Calculated properties

Compound & Space group & System & Theory & Remark & Result \\
\hline
RuCp2 adsorbed on TiN(111), with a full layer of O in the places of the next N & - & non-dissociative adsorption, θ = 1.08 nm⁻² & vdW-DF2 & not checked against measurements; an idealized termination; a bond of the surface opens & adsorbate binding energy E$_{b}$ (more negative = stronger binding) -1.09 eV \\
the gas-phase dissociation SiI(OMe)2 → Si(OMe)2 + I & - & - & ωB97M-V//ωB97X-D3(BJ) & not checked against measurements & bond cleavage energy at 0 K 1.10 eV \\
Si & Fd-3m & interstitial Ag at the extrinsic stacking fault on (111), charge +1 & r²SCAN (VASP) & not checked against measurements & energy of segregation to the preferred site within or next to the fault (negative when segregation is favored) -0.225 eV \\
silanol-terminated alpha-cristobalite SiO$_{2}$ (101) surface, 4.9 OH nm⁻², all single silanols & - & etch step (*O)2(*S)SiF + HF(g) → (*O)(*S)SiF2 + *OH (HF breaking the Si-O back bond; S in place of one of the site's O neighbours), A = 1.63 nm² per surface cell & transition-state theory on RPBE//r²SCAN+rVV10 & r2SCAN+rVV10 missed its lab check on barriers & log10 r (r in s⁻¹ per free site) from the gas phase at 1 Torr, 25 °C -19.0; log10 r (r in s⁻¹ per free site) from the gas phase at 1 Torr, 250 °C -9.9; log10 r (r in s⁻¹ per free site) from the gas phase at 1 Torr, 600 °C -4.9; log10 of the kinetic constant in s⁻¹ for the adsorbed molecule passing over the barrier at 25 °C -15.0; log10 of the kinetic constant in s⁻¹ for the adsorbed molecule passing over the barrier at 250 °C -3.2; log10 of the kinetic constant in s⁻¹ for the adsorbed molecule passing over the barrier at 600 °C 3.1 \\
an O vacancy in a stack of amorphous SiO2 between Mo(110) electrodes with 1.8 more O per nm² & - & 1.6 Å from the electrode's outer plane at interface 2, at a site bonded to 3 Mo + 1 Si, 8.9×10¹³ per cm² & DFT (PBEsol) & one site in one model; only metastable here & Bader electron transfer from the defect to the electrode 0.45 \\
P at the Σ3 (112)[1-10] symmetric tilt grain boundary in fcc Ir & - & interstitial, 5.52 solute atoms per nm² & r²SCAN + Landauer transport & this method missed its lab check on pure metals' clean boundaries; the solute changed the boundary's structure; may not be converged & ΔRA relative to the clean boundary 0.098 fΩ m²; ASR (area-specific resistance) 0.673 fΩ m²; average reflection probability R 57.3 %; area-normalised Landauer conductance, G/A 0.8524 ×10¹⁵ S/m² \\
pair of neutral K and Ir atoms in vacuum & - & CM-frame energies, classical scattering off the repulsive wall of the lowest electronic state found & scalar-relativistic PBE0 & not checked against measurements & momentum-transport cross section for collisions at 100 eV 4.14 Å²; momentum-transport cross section for collisions at 300 eV 2.65 Å²; momentum-transport cross section for collisions at 1000 eV 1.48 Å²; momentum-transport cross section for collisions at 3000 eV 0.772 Å² \\
electron-induced dipolar dissociation of gaseous CoOF$_{2}$ into O⁻ and CoF$_{2}$⁺ & - & - & CCSD(T)//ωB97X-D3(BJ) & not checked against measurements; some of this molecule's thresholds have a large triples correction & thermodynamic threshold (T = 0 K) 11.81 eV \\
HfSiO$_{4}$ & I4$_{1}$/amd & nitrogen-hydrogen pair (N$_\text{O}$–H$_\text{i}$), charge +1, spin 1/2, about C1 symmetry, nucleus: N with 1 H at 1.03 Å, 1 Si at 1.75 Å and 2 Hf at 2.23 to 2.69 Å, part of the defect and with the most spin & r²SCAN on HSE06 geometries & this charge is never the stable one & e²Qq/h (¹⁴N) 4.29 MHz; atomic spin population (Voronoi partitioning) 0.703 electrons \\
unmodified copper (100) & - & ordered monolayer of the thiol C11H24OS (R-SH → RS* + ½ H2, R = 11-hydroxyundecyl), 2-molecule cell, 4.51 molecules/nm² & r²SCAN+rVV10 on rev-vdW-DF2 geometries & not checked against measurements; without the metal adatoms that real thiolates bind & average reaction energy per adsorbate (uncoated surface and gas as reference, negative = favourable) -2.65 eV \\
surface step RuO$_{3}$(OH)* + H* ⟶ RuO$_{3}$* + H$_{2}$O* on RuAl(100) terminated by Al & - & - & RPBE//rev-vdW-DF2 & this method puts whole depositions too far uphill & reaction energy with each species adsorbed separately 1.03 eV \\
polar orthorhombic (Pca21) HfO2 with Gd on 6.25% of the cation sites and compensating vacancies on 1.56% of the O sites & - & (001) film at -1% biaxial strain, one quasi-random Hf30Gd2O63 cell & DFT-LDA & not checked against measurements & average clamped static dielectric constant 20.8; out-of-plane static dielectric constant at fixed strain 21.8; tr(ε$_{∞}$)/3 5.11; clamped static relative permittivity along a (long axis) 18.4; b-axis static k value at fixed strain 22.1; static k value along the polar c axis at fixed strain 21.8 \\
YF$_{3}$(010) facet & - & reaction Y* + 3 F* + 3 CH4(g) → Y vacancy + Y(CH3)3(g) + 3 HF(g) at a top Y atom (originally bonded to 8 F), A = 1.66 nm² per surface cell & ωB97M-V//r²SCAN+rVV10 & r2SCAN+rVV10 missed its lab check on which materials etch & net reaction energy per atom removed 14.85 eV \\
gas-phase reaction TeH(OMe) → Te + MeOH & - & - & ωB97M-V//PBE0-D3(BJ) & not checked against measurements; the products need a change of spin & ΔH‡_298K for a single step 163.1 kJ mol⁻¹; ΔG^‡ for one step at 298 K, 1 bar 165 kJ mol⁻¹; ΔG^‡ for one step at 500 K, 1 bar 167 kJ mol⁻¹; ΔG^‡ for one step at 700 K, 1 bar 169 kJ mol⁻¹ \\
TiN(100) (bare) versus OH-terminated a-Al$_{2}$O$_{3}$ at 7.2 per nm² & - & initial uptake of bis(cyclopentadienyl)dihydridomolybdenum with no inhibitor, precursor pressure at the surface 10 Pa & transition-state theory on optB88-vdW//r²SCAN+rVV10 (no better than guessing on published processes) & r2SCAN+rVV10 missed its lab check on sticking probabilities; first steps on ideal surfaces, not a film's selectivity; one patch of a glass that a learned potential made; the slab has a lower form; this approach missed its lab check on selectivity; uptake on TiN(100) may be too high & base-10 logarithm of the TiN(100)-to-Al$_{2}$O$_{3}$ uptake rate ratio at 250 °C 7.7; base-10 logarithm of the TiN(100)-to-Al$_{2}$O$_{3}$ uptake rate ratio at 350 °C 7.0 \\
one Pt atom on free-standing pristine monolayer 1H-WSe2 & - & - & HSE06+rVV10 on r²SCAN+rVV10 geometries & the same calculation in r2SCAN+rVV10 missed its lab check & E$_{b}$ at the lowest-energy site, relative to the free atom (positive = bound) 2.58 eV; ΔE$_{TS}$ for atom permeation, referenced to the gas-phase atom -0.15 eV \\